Computed values

## Σ27(552) Mo GB with S_Mo at the small-volume site
r2SCAN (VASP, on a learned potential's structure, coarse mesh) results
segregation energy per point defect: -2.62 eV

## O adsorbed on monolayer Pt on Pd(111)
the mean of r2SCAN and BEEF-vdW results
E_ads(O) at 1/4 ML: -1.14 eV
energy of adsorption of additional oxygen from 1/4 up to 1/2 monolayer coverage: -0.44 eV
differential Ead of O (θ from 1/2 to 1 ML): 0.7 eV
work function shift at 1/4 ML coverage: 0.12 eV
ω⊥ of adsorbed O at θ = 1/4 ML: 463 1/cm
energy of interchanging the first and second layers of the O-covered surface: -0.11 eV atom⁻¹

## oxygen on the (111) face of platinum after a 3-langmuir dose of O2 at 250 K
kinetic Monte Carlo on the mean of r2SCAN and BEEF-vdW results
remark: a saddle wasn't confirmed
surface coverage of O atoms: 0.00 ML

## a Σ11(113) grain boundary in Cu with its tight atom taken out, in a 2-fold cell
r2SCAN results
segregation energy per point defect: -0.0341 eV
specific grain-boundary energy: 1.22 J/m²
excess volume: 0.579 Å
specific GB resistivity γ: 0.216 fΩ m²

## carbon incorporated in the film on the silicon site surrounded by 4 titanium and 4 silicon atoms (site 2) in sample 3 of silicon contacted with amorphous Ti0.50Si0.50
r2SCAN results
volume increase due to the dopant: -0.189 Å³
residual energy after dopant removal: 0.00048 eV
magnitude of the volume change remaining once the dopant is removed: 0.0074 Å³

## H3Si–F bond activation via Si(NH2)(SiH3) insertion
CCSD(T) at the basis limit results
ΔE‡ for insertion: 41.29 kJ mol⁻¹
overall reaction energy: -165.88 kJ mol⁻¹

## (10-11) ruthenium grain boundary with nitrogen atoms occupying interstices 2 and 3
LDA (VASP, on a learned potential's structure, mesh ang: 32) results
segregation energy per point defect: -0.75 eV
specific grain-boundary energy: -1.22 J/m²

## O2 on Nb(110), with oxygen at 3/8 ML, away from the pair
r2SCAN (VASP) results
O2 dissociation barrier: 0.00 eV
E_ads(O2, dissociative): -9.85 eV
initial work function before O2 adsorbs: 4.48 eV

## Si-site Ga at the junction of amorphous Co0.50Si0.50 with Si (sample no. 1, layer 1, site no. 2, local environment: 3 Co, 4 Si)
r2SCAN (VASP, relaxed, k points: 4) results
E_seg relative to the bulk: -0.62 eV
change in electron barrier height (ΔΦB,n): 0.000 eV
volume increase due to the dopant: 1.30 Å³

## second configuration of the Cu Σ5(310) GB with interstitial O at site 1
r2SCAN (CP2K, on a learned potential's structure, mesh ang: 28, transmission mesh ang: 130) results
specific GB resistivity γ: 0.78 fΩ m²

## Ga for Si in plane 3 (site 4, with 4 Si as neighbours) at a contact of amorphous Ti0.33Si0.67 on Si, sample 2
a tunnelling model on HSE06 + spin-orbit coupling results
common logarithm of the specific contact resistance ρc in Ω·cm²: -9.27

## COF2 + (HO)3Si–OH exchange reaction
CCSD(T) at the basis limit results
Ea: 1.254 eV
reaction energy ΔE: -0.794 eV

## Si-site S at the junction of amorphous Ti0.50Si0.50 with Si (sample no. 11, layer 1, site no. 3, local environment: 6 Ti, 2 Si)
r2SCAN (VASP, unrelaxed, k points: 2) results
E_seg relative to the bulk: -1.86 eV
change in electron barrier height (ΔΦB,n): -0.034 eV

## Ir Σ13(134) GB with interstitial C (site 3), substitutional F (expanded site) and substitutional N (compressed site)
r2SCAN (our DFT code, on a learned potential's structure, mesh ang: 32) results
segregation energy per point defect: -0.75 eV
specific grain-boundary energy: 0.91 J/m²

## amorphous Ti0.50Ge0.50 contact on Ge (sample 2) with B at void site 1 of the film, next to 3 Ti and 5 Ge atoms
r2SCAN (VASP, relaxed, k points: 4) results
E_seg relative to the bulk: 0.33 eV
change in electron barrier height (ΔΦB,n): 0.07 eV
volume increase due to the dopant: 5.49 Å³

## As hopping along Si⁰-Si³⁺-O at a Si(110)/SiO2 interface, model C (entry 40: Si-Si 2.34 Å, Si-O-Si 140°)
HSE06 results
migration energy barrier: 1.59 eV

## O adlayer formed by exposing a monolayer of Pt on Ru(0001) to 3 langmuir of O2 at 400 K
the mean of r2SCAN and BEEF-vdW results
differential E_ads(O) at final coverage: -0.37 eV
mean adsorption energy of oxygen: -0.31 eV

## O adsorbed on monolayer Ni on Cu(111) under +3% strain
BEEF-vdW (Quantum ESPRESSO) results
differential Ead of O (θ from 1/2 to 1 ML): -0.45 eV

## a Σ3(112) grain boundary in Mo with O in hole 2, in a 3-fold cell
r2SCAN (VASP, on a learned potential's structure, cutoff ev: 450, mesh ang: 32, semicore: True) results
segregation energy per point defect: -1.60 eV
specific grain-boundary energy: 0 J/m²

## C migrating along the Si⁰–Si³⁺–O path at the Si(110)/SiO2 interface (model A, entry 62, Si–Si distance 2.34 Å, Si–O–Si angle 150°) under -3.5% strain
r2SCAN (VASP, relaxed, arrangements: 3, test path: True) results
migration energy barrier: 3.63 eV

## C_Ge at the a-Ti0.50(Si,Ge)0.50/Si0.5Ge0.5 contact (plane 4, site 3, 2 Ge + 2 Si neighbours, sample 1)
HSE06 + spin-orbit coupling results
E_seg relative to the bulk: 0.08 eV
change in electron barrier height (ΔΦB,n): 0.061 eV

## Si hopping along O-Si⁴⁺-O at a Si(110)/SiO2 interface, model D (around 25: Si-O-Si 141° and 127°)
HSE06 results
formation energy (reference: atom in c-Si): 3.39 eV
energy change ΔE of the diffusion jump: 0.780 eV
migration energy barrier: 3.05 eV

## Si-site B at the junction of amorphous Ti0.50Si0.50 with Si (sample no. 13, layer 1, site no. 4, local environment: 3 Ti, 3 Si)
HSE06 + spin-orbit coupling results
E_seg relative to the bulk: -1.36 eV
change in electron barrier height (ΔΦB,n): 0.171 eV

## Si-site B at the junction of amorphous Hf0.50Si0.50 with Si (sample no. 3, layer 2, site no. 4, local environment: 2 Hf, 4 Si)
HSE06 + spin-orbit coupling results
E_seg relative to the bulk: -1.30 eV
change in electron barrier height (ΔΦB,n): 0.123 eV